First-principles data

(11-20)-oriented rhombohedral Sc4Pd2NiZn surface (R-3m), 9.2-Å-thick slab by HSE → work function φ 3.5 eV